Calculated properties

crystal	symmetry	system	theory	remark	result
cinnabar-type HgSe	-	+3% (101̄0) biaxial strain	PBEsol	-	energy relative to the unstrained cell 6.472 meV/atom; mean in-plane stress, positive in tension 1.250 GPa
CaNi₅	P6/mmm	-	LDA	doubtful	volume 12.6 Å³/atom
Al₃PAs₂	Imm2	-	PBE+D4	-	calculated band gap 1.49 eV
FeSi	P6₃/mmc	starting from the wurtzite structure	CHGNet 0.3.0 (machine-learned potential)	-	volume 14.1 Å³/atom
In₂SeS	-	isolated sheet	HSE06@PBE	-	calculated smallest direct gap 2.641 eV
HfZrIn	Ima2	-	LDA	-	formation energy -0.17 eV/atom
SnSiO₄	I4̄	+0.5% (110) biaxial strain	HSE06@PBE	-	calculated smallest direct gap 5.337 eV
Ta6C2N	P312	+0.75% biaxial strain in the (0001) plane	PBE	-	strain normal to the (0001) plane -0.582 %